Calculated properties

Compound & Symmetry & Case & Functional & Remark & Result & observed \\
\hline
CoHg$_{8}$As$_{7}$P$_{8}$ & #1 & - & r²SCAN & - & magnetic moment per atom 0.00 μB/atom & - \\
inverse spinel zinc orthostannate & #74 & - & r2SCAN+rVV10, averaged at 300 K & - & average hole effective mass 2.22 m0 & - \\
beta-Ga2O3 & C2/m & - & r²SCAN & - & density 5.93 g/cm3; ΔE vs. competing phases -335 meV per atom; E$_{coh}$ per atom 4.93 eV/atom & density 5.88 g/cm³ (beta), cohesive energy 4.94 eV per atom (heats of formation) \\
Hf3Ge & P42/n & (201) surface & r2SCAN+rVV10 & - & E$_{surf}$ 2.35 J/m2 & - \\
(111)-oriented BeZn$_{7}$In$_{8}$P$_{8}$S$_{8}$ surface & #1 & - & r²SCAN & - & E$_{surf}$ 0.66 J/m2 & - \\
Zn$_{2}$GaO$_{2}$N & #36 & - & r²SCAN & - & ΔH$_{f}$ -1.29 eV/atom & - \\
CaCu4Al8 & I4/mmm & (310) surface & r²SCAN & - & workfunction 4.15 eV & - \\
Cd$_{2}$In$_{2}$O$_{5}$ & #46 & - & HSE06 & - & calculated lowest direct bandgap 1.27 eV & - \\
(10$\bar{1}$4)-oriented NiGeO$_{3}$ surface & #148 & - & r2SCAN+U & - & E$_{surf}$ 1.34 J/m2 & - \\
NiZnSb & F-43m & (100) surface, no spin & r²SCAN & - & E$_{surf}$ 1.25 J/m2 & - \\
Ba$_{2}$In$_{5}$As$_{5}$ & #62 & - & r2SCAN+rVV10 & - & density 5.98 g/cm3; ΔE vs. competing phases -5 meV per atom; E$_{coh}$ per atom 3.49 eV/atom & - \\
(21$\bar{3}$4)-oriented Y$_{3}$CoO$_{6}$ surface & #148 & against: CdTe & r2SCAN+rVV10 & about 0.6 eV more on a face of like energy & ionization energy (IE) calculated with a semilocal XC functional 4.37 eV; electron affinity (semilocal DFT) 2.23 eV & - \\
Li2SnTeO6 & Pnn2 & (101) surface & r²SCAN & - & E$_{surf}$ 0.99 J/m2 & - \\
HfTaB2 & Amm2 & - & r²SCAN & - & elongation of the equilibrium crystal shape 1.1; equilibrium crystal shape (ECS) flatness 1.05; relative area of the most exposed facet family in the Wulff construction 38 %; mean surface energy of the equilibrium morphology 3.113 J/m2; E$_{f}$ of a 5 nm nanoparticle -0.537 eV/atom; Wulff shape sphericity Ψ 0.94 & - \\
Sr$_{4}$Sn$_{5}$GeO$_{16}$ & #8 & - & r2SCANh & - & ΔH$_{f}$ -2.20 eV/atom & - \\
Sr$_{6}$P$_{3}$N & #148 & - & r²SCAN & - & volume 31.7 Å3/atom & - \\
Mg$_{2}$Rh & #139 & - & r²SCAN & - & density 5.00 g/cm3; ΔE vs. competing phases -28 meV per atom; E$_{coh}$ per atom 3.38 eV/atom; electronic density of states at the Fermi level N(E$_{F}$) 0.30 per eV per atom & - \\
(101)-oriented Cu$_{2}$GeSeS$_{2}$ surface & #44 & - & r2SCAN+rVV10 & - & E$_{surf}$ 0.55 J/m2 & - \\
α-nickel orthosilicate & - & neutral Ni vacancy defect (Vac$_\text{Ni}$) & r2SCAN+U & - & change in net magnetic moment per vacancy 3.98 μB & - \\
Mg$_{2}$Pd$_{5}$Cd & #55 & - & r²SCAN & - & compression modulus 129 GPa & - \\
Mg$_{3}$HgZn$_{12}$Te$_{16}$ & #119 & - & r²SCAN & - & ε$_{∞}$ (r2SCAN) 7.42 & - \\
Mg$_{8}$Cd$_{4}$Zn$_{3}$SnS$_{16}$ & #8 & no spin & r2SCANh & - & calculated electronic band gap 1.98 eV & - \\
(100)-oriented epsilon-silver vanadium oxide surface & - & - & band alignment (HSE06, as a correction to r2SCAN) & - & ΔE$_{c}$ relative to InP (HSE06) -1.57 eV; HSE06 VBO for holes coming from InP 2.41 eV; HSE06 limiting barrier height from InP at the most stable surface -1.57 eV & - \\
wurtzite gallium nitride & - & Pd on the Ga site (Pd$_\text{Ga}$) & the study of a defect (r2SCAN, against HSE06's band edges) & - & defect formation energy at mid-gap under the most favorable growth conditions 5.98 eV & - \\
calcium gallate & #227 & - & r2SCAN+rVV10 & - & ΔH$_{f}$ -2.42 eV/atom & - \\
AcH$_{2}$I & #164 & - & r2SCAN+rVV10 & - & exfoliation energy (E$_{exf}$) 12.8 meV Å⁻² & - \\
ZnNiO$_{2}$ & #166 & - & HSE06 & - & ΔH$_{f}$ -1.44 eV/atom & - \\
1T-Sc$_{2}$CCl$_{2}$ & - & - & r2SCAN+rVV10 & - & volume 18.0 Å3/atom & - \\
Mg$_{3}$RhIn & #63 & - & r²SCAN & - & compression modulus 70 GPa & - \\
LiZnCl$_{3}$ & #36 & - & HSE06+D3 & - & volume 21.1 Å3/atom & - \\
Hf4Zr3N8 & C2/m & - & LDA & - & density 10.23 g/cm3; ΔE vs. competing phases 18 meV per atom; electronic density of states at the Fermi level N(E$_{F}$) 0.20 per eV per atom & - \\
Zn$_{2}$SnSiP$_{4}$ & #82 & Li on the Zn site (Li$_\text{Zn}$) & derived from HSE06 and from a hydrogen-like model (on r2SCAN's band mass) & - & ΔE between dopant acceptor level E$_{A}$ and nearest band edge 0.04 eV & - \\